- orthorhombic Co5Ni3Cu2 (#38): HISS calculated band-gap energy 0.00 eV
- monoclinic Si5Ge3Sn2 (#8), -1.5% [001] uniaxial strain: DFT (r2SCAN) calculated band-gap energy 0.30 eV
- orthorhombic GaBNP (#35): mTASK calculated band-gap energy 1.87 eV
- tetragonal InCuFe2Te4 (#121): DFT (r2SCAN) calculated band-gap energy 0.00 eV
- tetragonal Ba4Hf3Se10 (#139), cell parameters taken from Ba4Hf3S10: DFT (r2SCAN) calculated band-gap energy 0.25 eV
- rhombohedral YAlCO (#166): vdW-DF-C09 calculated band-gap energy 0.48 eV
- TaNbW2 (Pmmm), +3% biaxial strain in the (001) plane, other dimensions held: SG4 calculated band-gap energy 0.00 eV
- monoclinic Mg2Zn4Se5Te (#8), -1% (100) biaxial strain: DFT (LDA) calculated band-gap energy 0.82 eV